Computed values

| Formula | Space group | Case | Theory | Largest shift of a host atom [Å] |
|---|---|---|---|---|
| K4PtNiH4 | P4/mmm, #123 | K_i^0, simulation box of 30 atoms | DFT (PBEsol) | 0.577 |
| lanthanum hexaboride | Pm-3m, #221 | H_i^0, simulation box of 28 atoms | DFT (PBE) | 0.032 |
| Si5C3Ge2 | Cm, #8 | Ge_Si^0 (site 3 of 3), simulation box of 30 atoms | DFT (PBEsol) | 0.082 |
| Si4Ge3C | P-43m, #215 | O_i^0, simulation box of 32 atoms | DFT (PBE) | 0.649 |
| MgZnO2 | P3m1, #156 | Li_i^0, simulation box of 32 atoms | DFT (PBE) | 0.140 |
| GeSi4C | P3m1, #156 | O_i^0, simulation box of 24 atoms | DFT (r2SCAN) | 0.431 |
| Ga3AlN4 | P3m1, #156 | Ga_i^0, simulation box of 32 atoms | DFT (PBE) | 0.619 |
| silver | Fm-3m, #225 | C_i^0, simulation box of 27 atoms | DFT (r2SCAN) | 0.109 |
| cubic perovskite barium zirconate | - | H_i^0, simulation box of 35 atoms | DFT (PBEsol) | 0.301 |
| In2NP | R3m, #160 | Vac_In^0 (next to 1 N), simulation box of 28 atoms | DFT (PBEsol) | 1.482 |
| Sc2InN3 | I4/mmm | neutral O interstitial, 30-atom cell | DFT (PBE) | 0.650 |
| TiWAl6 | C2/m, #12 | C_i^0, simulation box of 24 atoms | DFT (r2SCAN) | 0.160 |